Relaxed structures from a DFT study of these cases:
- an O vacancy with added H near the interface of amorphous Al2O3 on amorphous SiO2
- an O vacancy near the interface of amorphous Al2O3 on amorphous SiO2

They can include metastable forms and reference structures, such as a clean host or a free molecule. Learned potentials proposed many of the starting structures, and made any amorphous part.

A periodic cell (Al52HO147Si35, charge -1), relaxed in HSE06:
235
Lattice="11 0 0 0 11 0 0 0 24.3453" pbc="T T T"
Al 5.649 1.279 0.064
Al 2.495 2.635 0.118
Al 2.2 8.728 0.117
H 3.304 1.211 0.163
O 0.847 2.017 0.227
Si 6.934 7.472 0.323
O 3.929 9.207 0.299
Al 5.804 3.856 0.438
Si 8.686 5.229 0.411
O 2.944 6.103 0.357
Al 10.417 2.925 0.729
Al 0.243 0.389 0.823
O 1.808 10.369 0.77
O 7.523 4.323 1.122
Al 9.715 7.808 1.173
O 9.651 1.441 1.274
O 5.948 6.733 1.31
O 7.997 8.391 1.268
Al 3.511 10.676 1.379
O 9.45 6.074 1.623
O 5.042 0.536 1.68
O 1.866 8.034 1.701
O 2.704 3.265 1.79
Al 2.413 6.416 1.955
O 5.377 4.194 2.183
O 10.865 3.606 2.309
O 10.503 8.573 2.489
Al 8.486 1.286 2.562
O 0.377 10.988 2.625
Al 1.225 9.375 2.72
Al 7.366 9.147 2.849
O 7.428 10.898 2.758
Al 4.059 3.42 2.879
Al 10.291 5.207 2.936
O 1.258 5.472 2.93
O 7.098 2.351 3.046
Al 7.091 4.224 2.961
Al 5.434 6.852 2.959
O 3.005 10.182 3.042
Al 1.474 3.632 3.072
Al 5.884 0.98 3.217
O 3.673 6.519 3.241
O 5.838 8.495 3.291
O 8.735 4.475 3.669
O 4.455 2.056 3.872
Al 0.213 0.963 4.036
O 9.491 1.428 4.03
O 6.328 5.641 3.998
O 1.564 2.094 4.055
O 8.444 8.501 4.075
O 2.967 4.073 4.214
Al 10.213 8.079 4.24
O 10.2 6.335 4.279
O 0.968 8.683 4.411
Al 3.853 10.334 4.563
O 5.527 10.909 4.65
Al 3.022 5.8 4.743
Al 3.111 2.273 5.087
Al 9.119 5.262 5.3
O 10.773 3.354 5.448
Al 9.298 2.425 5.463
O 3.538 8.854 5.522
O 0.182 10.95 5.527
O 2.958 0.511 5.628
Al 7.862 8.268 5.748
O 4.348 5.725 5.845
Al 6.192 5.986 5.787
Al 1.847 8.39 5.86
O 7.997 6.459 5.99
O 1.947 6.635 6.042
O 8.311 3.742 6.076
O 7.926 10.077 6.117
Al 6.46 0.093 6.187
O 6.086 7.755 6.231
O 9.837 8.401 6.181
Al 9.643 10.452 6.457
Al 1.556 0.154 6.617
O 6.537 1.727 6.61
O 3.419 3.039 6.694
O 10.274 5.548 6.7
O 9.415 1.273 6.782
Al 4.691 8.609 6.823
Al 10.882 3.977 7.045
O 6.048 4.657 7.069
Al 7.062 3.232 7.17
O 5.55 10.07 7.237
Al 4.286 4.601 7.292
O 1.671 9.499 7.32
Al 9.78 6.987 7.565
O 1.228 1.479 7.718
O 1.458 4.284 7.688
Al 1.771 5.998 7.751
O 10.089 10.509 8.195
Al 10.456 1.342 8.334
Al 2.427 2.863 8.257
O 3.441 5.896 8.338
O 10.073 3.142 8.398
O 0.429 6.989 8.45
O 8.741 8.145 8.53
O 3.976 8.763 8.477
O 8.68 5.719 8.749
O 7.311 3.333 8.975
O 4.199 3.651 8.979
Al 2.404 9.372 8.986
Al 5.68 9.616 8.964
Al 8.902 9.736 9.227
O 7.286 10.4 9.311
Al 8.928 4.083 9.363
Al 7.721 7.024 9.411
O 6.196 7.939 9.64
O 5.021 0.113 9.705
Al 5.777 3.667 9.846
O 1.879 2.749 9.948
O 2.385 10.851 9.944
Al 3.651 5.352 10.128
O 10.792 1.048 10.179
O 1.706 5.459 10.24
Al 0.641 6.882 10.227
O 1.864 8.213 10.293
O 5.566 5.303 10.404
Al 6.63 0.639 10.505
Al 1.545 1.242 10.793
O 9.483 9.882 10.839
O 8.251 1.228 10.913
O 9.738 4.166 10.908
O 5.884 2.405 11.104
O 7.753 6.748 11.144
O 3.971 6.886 11.108
Al 3.985 10.817 11.081
Si 9.612 0.428 11.203
Al 5.826 6.974 11.223
O 10.294 7.253 11.199
Al 1.49 3.96 11.311
Si 2.891 7.984 11.611
O 3.304 4.147 11.685
O 3.635 9.33 11.876
O 5.779 10.896 11.927
O 3.072 1.002 12.015
O 0.913 2.348 12.197
Si 9.024 7.069 12.157
O 7.568 3.959 12.262
Si 9.146 4.282 12.407
Si 6.413 2.933 12.602
O 10.135 0.629 12.717
O 0.905 4.916 12.68
O 1.976 7.359 12.763
O 5.981 7.719 12.817
O 9.231 5.746 13.058
O 8.538 8.225 13.174
Si 10.761 1.998 13.324
O 5.293 3.831 13.341
Si 3.695 4.014 13.274
O 9.716 3.193 13.423
Si 6.051 0.213 13.489
O 6.826 1.652 13.502
Si 3.206 1.099 13.649
Si 1.666 5.974 13.588
Si 7.04 8.374 13.832
O 3.083 2.677 13.981
O 3.109 5.314 14.039
O 6.831 9.981 14.127
O 4.607 0.486 14.156
O 2.071 0.178 14.32
O 0.772 6.421 14.828
O 0.144 1.722 14.86
O 6.992 7.707 15.306
Si 1.095 0.613 15.541
O 0.297 10.382 16.163
Si 0.134 6.498 16.287
O 9.957 5.412 16.516
O 10.51 7.971 16.528
O 2.015 1.29 16.656
Si 6.936 7.793 16.918
O 1.298 6.201 17.349
Si 10.802 9.35 17.306
O 5.529 7.184 17.427
O 7.175 9.372 17.351
O 8.246 1.144 17.549
O 7.951 6.706 17.551
O 1.853 3.65 17.682
Si 8.973 5.494 17.807
O 8.344 3.979 17.949
Si 2.053 2.102 18.032
O 3.264 8.121 17.958
O 9.531 9.947 18.073
Si 8.052 10.566 18.086
Si 1.976 5.124 18.325
O 3.539 5.547 18.417
Si 4.313 6.985 18.444
Si 8.142 2.475 18.546
O 0.863 9.078 18.469
O 3.48 1.873 18.754
O 0.939 1.473 19.043
Si 2.344 8.902 19.02
O 9.829 6.014 19.09
O 6.648 2.305 19.17
O 2.979 10.352 19.193
O 7.394 10.806 19.55
O 1.156 5.069 19.724
O 9.189 2.292 19.793
Si 3.529 0.688 19.864
O 4.752 7.214 19.994
Si 6.495 1.022 20.166
O 5.018 0.452 20.305
Si 10.737 5.558 20.362
O 2.369 8.044 20.391
Si 0.976 1.28 20.671
O 2.531 1.075 21.087
O 9.725 4.509 21.074
O 0.062 0.089 21.207
Si 9.801 2.925 21.17
Si 3.69 7.523 21.209
O 0.386 2.628 21.3
O 6.844 1.549 21.632
O 0.14 6.516 21.566
O 10.196 8.801 21.843
O 3.434 6.213 22.098
O 4.274 8.772 22.055
O 8.591 10.774 22.2
Si 10.133 10.328 22.31
O 9.119 2.308 22.492
Si 0.123 7.732 22.61
Si 7.974 1.166 22.716
O 1.603 8.277 22.948
O 2.767 3.883 23.331
O 5.176 10.967 23.317
Si 3.576 5.282 23.44
Si 4.969 9.403 23.356
O 6.285 8.502 23.638
O 5.14 4.989 23.671
O 10.569 10.51 23.836
O 7.916 6.39 23.92
O 10.481 7.449 24.051
O 7.4 1.165 24.195
O 9.776 4.249 24.164

A periodic cell (Al52HO147Si35, charge -1), relaxed in HSE06:
235
Lattice="11 0 0 0 11 0 0 0 24.3453" pbc="T T T"
Al 2.138 8.873 0.028
Al 5.394 1.369 0.208
O 0.828 2.024 0.19
Si 6.998 7.477 0.291
O 3.94 9.046 0.268
O 3.055 6.178 0.369
Si 8.736 5.226 0.461
Al 5.824 4.767 0.685
O 2.041 10.554 0.684
Al 0.377 0.399 0.849
Al 10.425 2.894 0.797
O 7.518 4.419 1.219
O 5.97 6.575 1.187
Al 9.774 7.787 1.214
O 9.62 1.411 1.268
O 8.024 8.342 1.271
Al 3.602 10.331 1.544
O 2.727 3.28 1.637
O 1.813 8.136 1.615
O 5.003 0.329 1.745
O 9.477 6.072 1.663
Al 2.405 6.5 1.923
Al 4.399 2.957 2.107
O 10.909 3.545 2.363
O 5.306 4.456 2.356
Al 8.486 1.268 2.584
O 10.484 8.539 2.573
O 0.429 10.931 2.609
O 1.217 5.506 2.729
Al 1.185 9.301 2.847
O 7.426 10.868 2.761
Al 10.366 5.174 2.944
Al 7.36 9.107 2.859
Al 1.61 3.655 2.997
Al 5.412 6.706 2.951
O 7.088 2.339 3.072
Al 7.119 4.2 3.075
O 5.818 8.391 3.061
Al 5.88 0.939 3.242
O 2.975 10.003 3.153
O 3.628 6.575 3.262
O 4.457 2.09 3.692
O 8.792 4.424 3.695
O 1.644 2.034 3.886
Al 0.258 0.991 4.005
O 9.503 1.381 4.033
O 6.466 5.696 4.058
O 8.396 8.431 4.101
O 10.23 6.284 4.306
Al 10.19 8.024 4.309
O 2.718 4.129 4.359
O 0.957 8.61 4.486
Al 3.834 10.356 4.64
O 5.53 10.877 4.667
Al 3.053 5.779 4.777
Al 3.136 2.409 4.947
Al 9.139 5.229 5.318
Al 9.335 2.354 5.494
O 10.866 3.157 5.507
O 0.214 10.957 5.507
O 2.978 0.585 5.602
O 3.561 8.864 5.581
O 4.416 5.719 5.838
Al 6.242 5.987 5.833
Al 7.899 8.259 5.808
Al 1.877 8.375 5.921
O 8.355 3.699 6.075
O 8.072 6.447 6.099
O 2 6.633 6.095
O 7.958 10.067 6.122
Al 6.489 0.074 6.203
O 6.128 7.757 6.232
O 9.844 8.384 6.179
Al 9.685 10.428 6.466
Al 1.593 0.187 6.591
O 6.563 1.715 6.587
O 3.491 3.022 6.674
O 10.323 5.457 6.696
O 9.412 1.219 6.825
Al 4.726 8.592 6.855
Al 10.959 3.893 7.047
O 6.098 4.646 7.09
Al 7.097 3.207 7.174
Al 4.325 4.573 7.276
O 1.7 9.531 7.332
O 5.589 10.054 7.26
Al 9.76 6.883 7.567
O 1.261 1.462 7.74
O 1.513 4.249 7.707
Al 1.803 5.964 7.779
Al 2.496 2.833 8.246
O 10.135 10.462 8.207
O 3.489 5.872 8.338
Al 10.493 1.302 8.352
O 10.113 3.101 8.412
O 0.429 6.944 8.445
O 8.756 8.108 8.521
O 4.004 8.757 8.501
O 8.71 5.685 8.759
O 7.347 3.297 8.978
O 4.241 3.623 8.981
Al 2.431 9.382 8.991
Al 5.713 9.602 8.988
Al 8.938 9.696 9.233
O 7.323 10.375 9.334
Al 8.968 4.043 9.363
Al 7.743 6.994 9.418
O 6.221 7.915 9.64
O 5.058 0.103 9.723
Al 5.814 3.646 9.847
O 1.926 2.732 9.949
O 2.425 10.848 9.963
Al 3.688 5.332 10.121
O 10.827 1.018 10.192
O 1.738 5.45 10.229
Al 0.66 6.869 10.217
O 1.885 8.202 10.282
O 5.602 5.285 10.405
Al 6.665 0.622 10.523
Al 1.579 1.234 10.8
O 9.514 9.854 10.849
O 8.286 1.205 10.936
O 9.762 4.149 10.911
O 5.917 2.393 11.115
O 3.996 6.866 11.105
Al 4.014 10.809 11.097
Si 9.646 0.399 11.215
O 7.779 6.732 11.15
Al 5.849 6.958 11.224
O 10.32 7.238 11.2
Al 1.522 3.95 11.299
Si 2.915 7.967 11.599
O 3.33 4.138 11.691
O 3.667 9.309 11.869
O 5.803 10.891 11.945
O 3.095 0.979 12.046
O 0.94 2.343 12.195
Si 9.052 7.056 12.16
O 7.589 3.958 12.271
Si 9.168 4.272 12.408
Si 6.435 2.931 12.611
O 10.177 0.608 12.727
O 0.925 4.907 12.666
O 1.998 7.35 12.755
O 6.005 7.721 12.808
O 9.261 5.734 13.062
O 8.564 8.212 13.178
Si 10.788 1.991 13.318
O 5.313 3.829 13.349
Si 3.714 4.007 13.281
O 9.733 3.177 13.419
Si 6.08 0.212 13.504
O 6.85 1.654 13.518
Si 1.678 5.967 13.579
Si 3.235 1.09 13.678
Si 7.064 8.372 13.825
O 3.109 2.67 13.996
O 3.115 5.304 14.045
O 6.868 9.979 14.132
O 4.638 0.479 14.182
O 2.109 0.177 14.377
O 0.769 6.42 14.811
O 0.173 1.735 14.857
O 6.997 7.703 15.298
Si 1.096 0.621 15.562
O 0.262 10.398 16.155
Si 0.099 6.499 16.256
O 9.9 5.43 16.461
O 10.491 7.977 16.508
O 1.972 1.298 16.713
Si 6.898 7.79 16.904
O 1.24 6.186 17.337
Si 10.764 9.358 17.288
O 5.478 7.174 17.374
O 7.121 9.367 17.356
O 8.215 1.135 17.554
O 7.903 6.706 17.557
O 1.69 3.642 17.751
Si 8.927 5.485 17.761
O 8.28 3.976 17.889
O 3.193 8.081 17.901
Si 1.924 2.097 18.096
O 9.482 9.929 18.062
Si 8.007 10.557 18.086
Si 1.92 5.129 18.33
O 3.497 5.523 18.38
Si 4.263 6.967 18.39
Si 8.088 2.485 18.523
O 0.827 9.107 18.458
O 3.335 1.952 18.872
Si 2.333 8.943 18.946
O 9.799 5.973 19.041
O 3.014 10.385 19.007
O 0.81 1.385 19.063
O 6.587 2.295 19.128
O 7.343 10.801 19.554
O 9.13 2.373 19.778
O 1.16 5.162 19.761
Si 3.44 0.669 19.858
O 4.718 7.239 19.933
Si 6.424 1.023 20.138
O 4.937 0.479 20.308
Si 10.71 5.622 20.339
O 2.386 8.187 20.372
Si 0.836 1.199 20.697
O 2.38 0.867 21.079
O 9.758 4.569 21.109
Si 9.76 2.98 21.161
Si 3.7 7.624 21.158
O 10.83 0.117 21.315
O 0.332 2.603 21.287
O 0.041 6.694 21.462
O 6.783 1.557 21.587
O 4.335 8.849 22.009
O 9.932 8.859 22.013
O 3.402 6.349 22.076
O 9.008 2.429 22.465
Si 9.99 10.381 22.509
Si 0.007 7.808 22.61
O 8.478 10.913 22.647
Si 7.815 1.376 22.8
O 1.484 8.399 22.891
O 2.519 4.089 23.22
Si 3.479 5.364 23.372
Si 4.99 9.404 23.368
O 5.218 10.959 23.445
O 5.029 4.895 23.54
O 6.308 8.48 23.629
H 3.436 1.549 23.863
O 7.926 6.334 23.913
O 10.661 10.409 23.968
O 10.478 7.38 24.067
O 7.093 1.69 24.183
O 9.777 4.207 24.227
Al 2.433 2.735 24.273

A periodic cell (Al52O148Si35), relaxed in r2SCAN:
235
Lattice="11 0 0 0 11 0 0 0 24.3453" pbc="T T T"
Al 2.193 8.906 0.042
Al 2.381 2.814 0.108
O 3.934 9.416 0.187
O 0.855 1.998 0.256
O 3.174 6.175 0.332
Si 6.97 7.147 0.272
Si 8.863 5.095 0.384
Al 6.051 4.541 0.581
Al 6.587 0.247 0.727
O 3.554 1.632 0.772
O 1.847 10.501 0.751
Al 0.259 0.388 0.901
Al 10.494 2.914 0.856
Al 9.815 7.758 1.052
O 7.996 8.172 1.065
O 7.729 4.188 1.188
O 9.658 1.46 1.295
O 6.095 6.231 1.324
Al 3.54 10.89 1.366
O 9.497 6.048 1.567
O 1.92 8.088 1.591
O 2.625 3.69 1.716
O 5.273 0.38 1.913
Al 2.433 6.43 1.881
O 5.479 3.73 2.004
Al 4.052 2.76 2.107
O 7.705 10.694 2.114
O 10.868 3.604 2.417
O 10.513 8.519 2.417
Al 8.598 1.171 2.624
Al 7.468 8.994 2.654
Al 1.276 9.371 2.701
O 0.343 10.938 2.668
O 1.165 5.613 2.798
Al 10.316 5.246 2.93
Al 5.421 6.695 2.948
O 5.911 8.341 2.917
Al 7.147 4.031 3.018
O 3.028 10.24 3.011
Al 1.516 3.772 3.114
O 7.18 2.149 3.205
O 3.667 6.479 3.226
Al 5.749 1.133 3.464
O 8.758 4.436 3.678
O 1.628 2.067 3.842
O 4.314 2.127 3.752
O 6.28 5.455 3.952
O 8.443 8.505 4.005
Al 0.279 0.979 4.072
O 9.5 1.295 4.106
Al 10.239 8.07 4.2
O 10.159 6.334 4.283
O 0.99 8.663 4.369
O 2.591 4.173 4.493
Al 3.805 10.399 4.573
O 5.557 10.872 4.663
Al 3 5.829 4.792
Al 3.015 2.446 5.039
Al 9.1 5.23 5.297
O 10.878 3.076 5.54
O 3.531 8.9 5.497
O 2.95 0.603 5.599
Al 9.322 2.304 5.555
O 0.23 10.943 5.558
Al 7.88 8.245 5.703
Al 6.18 5.947 5.754
O 4.362 5.75 5.853
O 7.97 6.426 5.945
Al 1.835 8.427 5.867
O 8.358 3.683 6.069
O 1.957 6.69 6.088
O 6.07 7.768 6.053
O 9.852 8.368 6.132
O 7.966 10.042 6.082
Al 6.515 0.053 6.225
O 6.554 1.723 6.497
Al 9.695 10.38 6.49
Al 1.602 0.185 6.643
O 3.471 3.018 6.712
O 10.288 5.462 6.659
Al 4.699 8.588 6.788
O 9.373 1.173 6.878
O 6.067 4.63 7.039
Al 10.945 3.904 7.05
Al 7.078 3.205 7.157
O 5.59 10.026 7.237
Al 4.301 4.584 7.295
O 1.697 9.522 7.325
Al 9.805 6.905 7.572
O 1.501 4.272 7.707
O 1.253 1.469 7.768
Al 1.811 5.991 7.779
O 10.156 10.42 8.228
Al 2.474 2.846 8.292
Al 10.482 1.287 8.386
O 10.101 3.097 8.406
O 3.486 5.886 8.35
O 0.429 6.95 8.445
O 3.986 8.744 8.449
O 8.747 8.101 8.494
O 8.695 5.673 8.718
O 7.319 3.288 8.958
O 4.214 3.626 8.994
Al 2.427 9.377 8.993
Al 5.69 9.584 8.971
Al 8.922 9.682 9.241
O 7.307 10.378 9.298
Al 8.951 4.036 9.362
Al 7.73 6.981 9.393
O 6.206 7.905 9.611
O 5.034 0.086 9.711
Al 5.795 3.644 9.854
O 1.891 2.73 9.979
O 2.411 10.849 9.965
Al 3.669 5.334 10.149
O 10.806 1.009 10.214
O 1.726 5.446 10.233
Al 0.662 6.868 10.227
O 1.887 8.199 10.276
O 5.591 5.285 10.402
Al 6.644 0.623 10.508
Al 1.558 1.225 10.839
O 8.262 1.217 10.917
O 9.762 4.149 10.904
O 9.468 9.848 10.864
O 5.88 2.395 11.115
O 7.77 6.733 11.127
O 3.99 6.87 11.12
Al 4.003 10.818 11.114
Si 9.61 0.396 11.231
Al 5.846 6.962 11.223
O 10.304 7.241 11.175
Al 1.482 3.949 11.32
Si 2.906 7.973 11.609
O 3.3 4.145 11.705
O 3.659 9.314 11.881
O 5.785 10.907 11.941
O 3.056 0.963 12.083
Si 9.041 7.064 12.144
O 0.908 2.336 12.231
O 7.57 3.971 12.226
Si 9.152 4.277 12.403
Si 6.411 2.956 12.606
O 10.128 0.602 12.746
O 0.875 4.917 12.669
O 1.961 7.356 12.742
O 6.011 7.754 12.792
O 9.237 5.744 13.053
O 8.575 8.24 13.146
Si 10.744 1.983 13.347
O 5.296 3.867 13.346
Si 3.689 4.031 13.3
O 9.694 3.179 13.426
Si 6.075 0.238 13.502
O 6.84 1.683 13.511
Si 1.624 5.984 13.582
Si 3.217 1.104 13.72
Si 7.08 8.408 13.803
O 3.097 2.691 14.019
O 3.064 5.324 14.058
O 6.887 10.014 14.116
O 4.635 0.494 14.189
O 2.115 0.219 14.487
O 0.683 6.469 14.78
O 0.107 1.709 14.89
O 7.039 7.742 15.277
Si 1.045 0.631 15.638
Si 0.006 6.538 16.227
O 0.271 10.355 16.212
O 9.834 5.431 16.427
O 10.345 7.993 16.508
O 1.8 1.334 16.854
Si 6.897 7.857 16.877
O 1.19 6.295 17.29
O 5.43 7.334 17.301
Si 10.715 9.332 17.335
O 7.144 9.426 17.347
O 8.168 1.187 17.633
O 7.829 6.724 17.559
O 1.796 3.771 17.668
Si 8.861 5.504 17.732
O 8.187 4.011 17.92
O 3.259 8.391 18.019
O 9.487 9.996 18.133
Si 7.999 10.597 18.135
Si 1.896 2.249 18.158
Si 1.929 5.263 18.265
O 3.472 5.747 18.334
Si 4.269 7.17 18.38
O 0.742 8.944 18.509
Si 8.023 2.533 18.598
O 3.34 2 18.848
O 9.787 6.013 18.965
Si 2.225 9.01 19.091
O 0.791 1.786 19.28
O 6.555 2.302 19.28
O 2.556 10.549 19.361
O 7.326 10.796 19.614
O 1.171 5.212 19.705
O 9.1 2.486 19.831
Si 3.349 0.812 19.95
O 4.8 7.321 19.923
O 4.849 0.366 20.182
Si 6.335 0.962 20.19
Si 10.73 5.737 20.248
O 2.412 8.125 20.437
Si 0.86 1.428 20.885
O 9.817 4.737 21.115
O 2.463 1.331 21.233
Si 9.58 3.174 21.23
Si 3.779 7.619 21.162
O 0.067 6.911 21.262
O 0.18 0.067 21.414
O 6.496 1.355 21.734
O 0.025 2.571 21.66
O 4.367 8.899 22.012
O 9.878 8.987 22.014
O 3.559 6.313 22.084
O 8.742 0.38 22.43
O 8.446 2.956 22.363
Si 10.982 7.896 22.515
Si 10.085 10.506 22.491
Si 7.709 1.569 22.757
O 1.442 8.467 22.932
O 2.617 4.007 23.249
Si 3.59 5.297 23.369
Si 5.112 9.142 23.413
O 5.096 4.685 23.551
O 5.925 7.757 23.617
O 6.177 10.273 23.725
O 7.875 6.036 23.837
O 10.398 7.267 23.883
O 10.489 10.402 24.048
O 9.99 4.171 24.147
O 7.18 1.662 24.282
